formula, space group, functional, volume per atom [Å³/atom]
CaPbTi2O6, Amm2, PBE, 13